Formula, Space group, Case, Theory, Result
CrFeB, I4/mcm, random alloy, r2SCAN, ΔH_f -0.2 eV atom⁻¹
4H-BaRhO₃(0001) slab, P6₃/mmc, "top layer Rh, then BaO₃", r2SCAN, E_vac − E_F 5.2 eV